BaSrSnTiO6 (space group F-43m, cubic) was studied in rigid-ion Morse (force field) (remark: doubtful: the cell and its end members may not have kept one structure), where its ΔH_mix relative to Ba2SnTiO6 (Fm-3m) and Sr2SnTiO6 (Fm-3m) equals 4.221 meV atom⁻¹.